Calculated properties

Within DD-r2SCAN, N on O's site next to Na on Mg's site in MgO in Fm-3m (in its lowest form at each charge) (remark: the supercell may bias an open shell's anisotropy; not checked against measurements) is found to have a lowest (most negative or least positive) strain derivative of the formation energy among defect orientations, (001) biaxial tension, charge state +3, Fermi level at the valence band maximum of -435 meV/%, a largest (most positive) strain derivative of the formation energy among defect orientations, (001) biaxial tension, charge state +3, Fermi level at the valence band maximum of -315 meV/%, a dE_f/dε for uniaxial stress ∥ [110] (ε > 0 in tension, q = +3, EF = E_VBM, min. over orientations) of -252 meV/% and a strain coefficient of the formation energy (tension positive) for uniaxial loading along [110] with free lateral relaxation, most positive over orientations, charge +3, Fermi level at EV of -110 meV/%.
The (Sb_Sn + Zn_Sn) complex in tetragonal rutile tin dioxide (lowest-energy configuration for each charge state) was studied in DD-r2SCAN (remark: the supercell may bias an open shell's anisotropy; not checked against measurements), where its dE_f/dε for biaxial strain in the (001) plane, tension positive, q = 0 equals -2 meV/% and its strain coefficient of the formation energy for uniaxial stress along [100], tension positive, charge state q = 0 equals 0 meV/%.
Within hybrid DFT (HSE06), Tc on Al's site in α-Al2O3 in R-3c (in its lowest form at each charge) (remark: the supercell may bias an open shell's anisotropy; not checked against measurements) is found to have a strain derivative of the defect formation energy, dE_f/dε, for biaxial tension in the (001) plane, q = +1, EF at the VBM of -95 meV/% and a strain derivative of the defect formation energy under uniaxial tension along [100], charge state +1, Fermi level at the VBM of -33 meV/%.
C on O's site next to Ga on Zr's site in monoclinic ZrO2 in P21/c (in its lowest form at each charge) was studied in hybrid DFT (HSE06) (remark: the supercell may bias an open shell's anisotropy; not checked against measurements), where its strain derivative of the defect formation energy, dE_f/dε, for biaxial tension in the (001) plane, q = +2, EF at the VBM equals -134 meV/% and its strain derivative of the defect formation energy under uniaxial tension along [100], charge state +2, Fermi level at the VBM equals -69 meV/%.
C on O's site next to Ga on Si's site in α-quartz SiO2 in P3221 (in its lowest form at each charge) was studied in DD-r2SCAN (remark: the pair may not be bound; the supercell may bias an open shell's anisotropy; depends on the cell's size; not checked against measurements), where its strain derivative of the defect formation energy, dE_f/dε, for biaxial tension in the (001) plane, q = -2, EF at the VBM equals -49 meV/%, its dE_f/dε for uniaxial stress ∥ [100] (ε > 0 in tension, q = -2, EF = E_VBM, min. over orientations) equals -102 meV/% and its strain coefficient of the formation energy (tension positive) for uniaxial loading along [100] with free lateral relaxation, most positive over orientations, charge -2, Fermi level at EV equals 53 meV/%.
The (F_O + Ti_Hf) complex in hafnon (hafnium silicate) (lowest-energy configuration for each charge state) was studied in DD-r2SCAN (remark: the supercell may bias an open shell's anisotropy; not checked against measurements), where its dE_f/dε for biaxial strain in the (001) plane, tension positive, q = 0 equals 33 meV/%, its rate of change of the formation energy with uniaxial-stress tensile strain along [100], q = 0, lowest value over orientations equals -23 meV/% and its strain sensitivity of the defect formation energy under [100] uniaxial tensile stress, signed maximum over orientations (q = 0) equals 55 meV/%.
Within DFT (r2SCAN), the (C_O + La_Hf) complex in hafnium oxide (HfO2) in Pca21 (lowest-energy configuration for each charge state) (remark: the supercell may bias an open shell's anisotropy; not checked against measurements) is found to have a dE_f/dε for biaxial strain in the (001) plane, tension positive, q = 0 of -264 meV/% and a strain coefficient of the formation energy for uniaxial stress along [100], tension positive, charge state q = 0 of -139 meV/%.
Within DD-r2SCAN, the Sc_Si defect in disilicon dinitride oxide (Si2N2O) in Cmc21 (lowest-energy configuration for each charge state) (remark: the supercell may bias an open shell's anisotropy; not checked against measurements) is found to have a strain derivative of the defect formation energy, dE_f/dε, for biaxial tension in the (001) plane, q = +1, EF at the VBM of -152 meV/% and a strain derivative of the defect formation energy under uniaxial tension along [100], charge state +1, Fermi level at the VBM of -108 meV/%.
The (Ge_Ga + Mg_Ga) complex in β-gallium oxide (lowest-energy configuration for each charge state) was studied in hybrid DFT (HSE06) (remark: the supercell may bias an open shell's anisotropy; not checked against measurements), where its strain derivative of the defect formation energy, dE_f/dε, for biaxial tension in the (001) plane, q = +1, EF at the VBM equals -123 meV/% and its strain derivative of the defect formation energy under uniaxial tension along [100], charge state +1, Fermi level at the VBM equals -63 meV/%.
The (C_Si + C_Si) complex in β-silicon nitride in P63/m (lowest-energy configuration for each charge state) was studied in DD-r2SCAN (remark: the supercell may bias an open shell's anisotropy; not checked against measurements), where its strain derivative of the defect formation energy, dE_f/dε, for biaxial tension in the (001) plane, q = +1, EF at the VBM equals 198 meV/%, its dE_f/dε for uniaxial stress ∥ [100] (ε > 0 in tension, q = +1, EF = E_VBM, min. over orientations) equals -54 meV/% and its strain coefficient of the formation energy (tension positive) for uniaxial loading along [100] with free lateral relaxation, most positive over orientations, charge +1, Fermi level at EV equals 172 meV/%.
Within DFT (r2SCAN), Al on Si's site next to a vacancy of O in ZrSiO4 in I41/amd (in its lowest form at each charge) (remark: the supercell may bias an open shell's anisotropy; not checked against measurements) is found to have a strain derivative of the defect formation energy, dE_f/dε, for biaxial tension in the (001) plane, q = +2, EF at the VBM of -94 meV/%, a dE_f/dε for uniaxial stress ∥ [100] (ε > 0 in tension, q = +2, EF = E_VBM, min. over orientations) of -66 meV/% and a strain coefficient of the formation energy (tension positive) for uniaxial loading along [100] with free lateral relaxation, most positive over orientations, charge +2, Fermi level at EV of -24 meV/%.